Simulation summary

compound; space group; method; remark; energy of mixing from BeO and BeTe in the P42/mnm structure [meV/atom]
Be2TeO; Cmmm; TM; doubtful: the cell and its end members may not have kept one structure; 396.1